* Be2HgTe4Zn (P3m1), (11-20) surface, film thickness 6.3 Å: HISS E_vac − E_CBM 3.46 eV
* Ba5Se4Te (Immm): HSE06 formation energy -2.23 eV per atom
* Si10VW4 (Fmmm), (010) surface, film thickness 7.8 Å: r²SCAN near-Fermi-level density of states (DOS, window half-width ≈ 0.2 eV) 0.586 states/eV per atom
* YScN2 (R3m), neutral Sc vacancy (site 2 of 4), 48-atom cell, from the pure elements: SevenNet-0 (machine-learned potential) formation energy 7.26 eV
* HfAgCu4 (F-43m): MACE-MPA-0 (machine-learned potential) atomic volume 14.1 Å³/atom
* C4GeSi4Sn (I-4): HSE06 lattice constant a 7.411 Å, lattice parameter c 4.748 Å
* CsKSe4Tl2 (I422): HSE06 compression modulus 18 GPa
* CdCoOS, (100) film, about 11 Å thick (on the ordered crystal's own axes): PBEsol lattice constant a 3.728 Å, unit-cell edge length b 8.380 Å, mean NN distance 2.186 Å, vertical distance between the top and bottom atoms 9.540 Å